Simulation summary

r2SCAN+rVV10 on r2SCAN geometries gives (111) cleavage with Sn replacing Ir atoms at the fracture plane in Ir (space group #225) (3.91 Sn atoms/nm² (1 per 4 primitive surface cells), charge-neutral supercell, cleaved between atomic layers 2.22 Å apart) (remark: not checked against measurements) a rigid ΔW$_{sep}$ per Sn atom (doped minus pure crystal) of -1.28 eV, a rigid-block cohesive strength estimated at the separation of maximum traction in r2SCAN of 38.2 GPa and a relative shift of the maximum traction from the pure-crystal value, estimated at the opening of maximum traction in r2SCAN of -15.3 %.